formula	symmetry	system	method	remark	result
tetragonal intermetallic HfZr₂Pt₄Bi₄	I-42m, No. 121	under +3.38% shear between [100] and [001]	PBEsol	doubtful: the gap is so narrow that the bands may be crossed or inverted	theoretical minimum direct band gap 0.480 eV
monoclinic HfSi₆C₃Ge₄	Cm, No. 8	-	PBEsol	-	volume 15.0 Å^3/atom
VRe	Imma	-	LDA	-	formation energy per atom -0.34 eV/atom
C8H4Cl2N2	C2/c	-	r²SCAN+D3(BJ)	-	lowest optical phonon frequency at Γ (imaginary shown as negative) 38.29 cm-1